First-principles data

Within HSE06 on r2SCAN geometries, a Zn atom (neighbours O at 1.93, 1.99 and 2.09 Å; H at 1.68 Å; nearest metal Ga at 3.09 Å; 1.68 Å from the defect) at interstitial H (charge -1; as H on metal; nearest metals Zn at 1.7 Å, Ga at 1.7 Å, Zn at 2.7 Å, Ga at 3.2 Å and Ga at 3.2 Å) in am-InGaZnO4 (remark: such values missed their lab check; a learned potential made the glass; usually not the lowest form at this charge; the sign means little, as η is near 1) is found to have a ⁶⁷Zn NQCC (C_Q) of -16.1 MHz and a quadrupolar asymmetry parameter ηQ of 0.93.